With LAK, we obtain for As3Ga2In3P2 (space group Imm2) (remark: doubtful: it includes the strain energy of another functional's geometry) a mixing energy relative to Ga5P2As3 and In5P2As3 in the Imm2 structure of 28.25 meV per atom.